| Formula | Symmetry | Method | Band centre from the valence band top (filled shells, O 2p) [eV] |
|---|---|---|---|
| CsHg(CO3)2 | C2/c | r2SCAN meta-GGA | -3.30 |